When Al_Ga in indium gallium zinc oxide (space group R3m, no. 160) (ordered host, 1×10²⁰ defects per cm³ in charge state 0) is calculated with HSE06 (partly with r²SCAN force constants) + T-matrix and Boltzmann transport (remark: the same calculation in r2SCAN missed its lab check; the real, disordered material conducts heat much less well), the mean phonon-defect scattering rate (1.5 THz) is 0.24 ns⁻¹.